First-principles data

| Formula | Space group | Case | Functional | Remark | Result | expt. |
|---|---|---|---|---|---|---|
| NbCo2Al | P4/mmm | - | rSCAN | - | density of states within about 0.2 eV of the Fermi level 0.672 states/eV per atom; mean Fermi velocity 4.191 10⁵ m/s | - |
| MnIrCoSn | F-43m | - | TPSS | - | density of states within about 0.2 eV of the Fermi level 0.281 states/eV per atom; mean Fermi velocity 5.974 10⁵ m/s; spin polarisation near the Fermi level 83.89 %; largest spin moment on one atom 3.419 μB | - |
| Fe5Ge | P-3m1 | - | PET-OMat-S (machine-learned potential) | without LO-TO splitting | highest zone-center phonon frequency 280 cm⁻¹ | - |
| TiSnNbS6 | P-31c | - | DFT-LDA | doubtful: it includes the strain energy of another functional's geometry | formation energy -0.98 eV per atom | - |
| Au5SnSb | P4/mmm | - | r2SCAN meta-GGA | - | calculated band gap 0.00 eV | - |
| MgBeMn4Se6 | P3m1 | - | SevenNet-0 (machine-learned potential) | - | bulk modulus 49 GPa | - |
| Cu3NiTe4 | P-43m | - | SevenNet-l3i5 (machine-learned potential) | - | elastic constant C11 44.40 GPa; elastic constant C12 32.81 GPa; elastic constant C44 -0.76 GPa | - |
| Nb5Se4 | I4/m | -0.75% uniaxial strain along [100] | PET-OMAD-S (machine-learned potential) | - | energy relative to the unstrained cell 0.336 meV/atom; uniaxial stress, positive in tension -0.775 GPa | - |
| Pb2FeNbO6 | Fm-3m | - | DFT-LDA | not the ground state | density of states within about 0.2 eV of the Fermi level 0.258 states/eV per atom; spin polarisation near the Fermi level 8.04 %; largest spin moment on one atom 3.668 μB | PbFe0.5Nb0.5O3 (alloy, rhombohedral perovskite, R3): ordered moment 0.8 μB (polycrystal, for Fe, 77 K, neutron diffraction) |
| Cu2Ni3Sn2 | Cm | +1.5% shear strain between [100] and [010] | r2SCAN meta-GGA | - | density of states within about 0.2 eV of the Fermi level 0.613 states/eV per atom; energy relative to the unstrained cell 0.248 meV/atom; shear stress 0.360 GPa | - |
| Mg2BeCd3Se6 | P3m1 | - | r2SCAN meta-GGA | - | calculated smallest direct gap 1.540 eV | - |
| Fe5Te8 | C2/m | in the unit cell of V5Te8 | DFT (PBEsol) | - | spin polarisation near the Fermi level -37.98 %; largest spin moment on one atom 2.071 μB | - |